Task: estimate the a collision-limit estimate on PBE0-D3(BJ) result for the gas-phase reaction TiEt(NMe2)3 → Ti(NMe2)3 + Et (remark: not checked against measurements).
Answer: log10 of an upper bound on the high-pressure rate constant in s⁻¹ (200 °C) -6.8, log10 of an upper bound on the high-pressure rate constant in s⁻¹ (300 °C) -2.2 and log10 of an upper bound on the high-pressure rate constant in s⁻¹ (400 °C) 1.0

Q: What does a collision-limit estimate on PBE0-D3(BJ) give for the gas-phase reaction Al(iBu)3 → Al(iBu)2 + iBu (remark: not checked against measurements)?
A: The log10 of an upper bound on the high-pressure rate constant in s⁻¹ (200 °C) is -13.3, the log10 of an upper bound on the high-pressure rate constant in s⁻¹ (300 °C) is -7.1 and the log10 of an upper bound on the high-pressure rate constant in s⁻¹ (400 °C) is -2.9.